Computed values

Crystal; Symmetry; System; Functional; Remark; Result
YSc4N5; I4/m; (100) surface, 3.6 Å film; PBEsol; -; calculated smallest direct gap 0.998 eV
tetragonal PdZrAs₂; #129; (100) face, t_film = 13.5 Å; MS-PBEl; -; calculated band gap 0.00 eV
orthorhombic Ti₃Nb₃Si₄; #38; neutral Si vacancy (V_Si) (site 3 of 3), 30-atom simulation cell; r²SCAN+D3(BJ)-ATM; -; density of states within about 0.4 eV of the Fermi level 0.529 states/eV per atom
monoclinic TaW₄Mo; #11; (010) face, t_film = 8.9 Å; HSE06; -; density of states within about 0.2 eV of the Fermi level 0.535 states/eV per atom
ilmenite-type NiTiO₃; -; Ag dopant on a Ni site (Ag_Ni), on 1 of 8 sublattice sites; optPBE-vdW; not the ground state; "net spin moment of the cell 13 μB; largest spin moment on one atom 1.517 μB"
hexagonal Y₄ZnC₂Bi; #187; (112̄0) face, t_film = 7.2 Å; r2SCAN; -; surface energy 0.88 J/m²
monoclinic CsCaMnCl₆; #5; -; r²SCAN+rVV10; doubtful; mean electron effective mass 7.04 electron masses
YPd₆Zn₅; -; (010)-oriented film, ~12 Å thick ({110} of the parent tetragonal lattice); PBEsol; -; "lattice constant a 4.066 Å; lattice constant b 7.083 Å; mean distance to the nearest neighbour 2.641 Å; height between the outermost atoms 10.64 Å"
monoclinic Sr₂SiO₄; -; Mg dopant on a Si site (Mg_Si), on 1 of 4 sublattice sites; r²SCAN+D3(BJ)-ATM; -; substitution energy 7.46 eV
double perovskite MgLa₂PtO₆; -; (010) face, t_film = 11.3 Å; r²SCAN+D3(BJ)-ATM; -; electron affinity 4.55 eV
Cs2NbClI5; I4mm; F substituting for Cl, 1 in 4; r²SCAN+SOC; doubtful: it includes the strain energy of another functional's geometry; substitution energy -1.96 eV
KCuS; P63/mmc; neutral Cu vacancy, 24-atom cell; r2SCAN; -; "mean outward shift of the defect site's first shell of neighbours 0.059 Å; largest shift of a host atom 0.127 Å"